At the r2SCAN+rVV10 level, the etch step (*Si)(*SiH)2SiBr + HBr(g) → (*SiH)2SiBr2 + *SiH (HBr breaking the Si-Si back bond) on Si(110) with a monolayer of H (one on each outermost Si atom) (1.25 nm² supercell) shows a Si-Br distance at the transition state (a bond that the reaction forms) of 2.48 Å, a Si-H distance at the transition state (a bond that the reaction forms) of 2.20 Å, a Br-H distance at the transition state (a bond that the reaction breaks) of 1.50 Å, a Si-Si distance at the transition state (a bond that the reaction breaks) of 2.93 Å and a lower bound on the transition state's imaginary frequency of 535 cm-1.